BiNaSbZn (I4/mmm, #139) / PET-OMat-S (machine-learned potential) (remark: without LO-TO splitting) / highest zone-center phonon frequency 159 cm⁻¹
Fe6Ni2PdPt (P4mm, #99), -1.5% equibiaxial strain in (001) / PBEsol / lattice constant a 2.610 Å / lattice constant c 17.42 Å / density 10.55 g/cm³ / mean distance to the nearest neighbour 2.491 Å / shortest distance from Ni to its first shell of neighbours 2.451 Å / longest distance from Ni to its first shell of neighbours 2.610 Å
ordered Cd0.2Hg0.4Zn0.4S (C2221, #20) / r²SCAN / volume 23.2 Å³ per atom
MgCdMn2Te4 (R3m) / PBEsol (remark: not the ground state) / bulk modulus 40 GPa